crystal; case; theory; remark; isotropic ²⁹Si hyperfine coupling a [MHz]; axial ²⁹Si hyperfine coupling b (A∥ = a + 2b) [MHz]
Si; Re_Si, charge 0, spin 1/2, about D2d symmetry, nucleus: Si with 4 Si at 2.35 to 2.36 Å, 3.86 Å from the atom with the most spin, mean of 8 alike; r2SCAN on HSE06 geometries; "a mean over unlike nuclei or directions; the isotropic part lacks core polarization"; -18.4; -2.30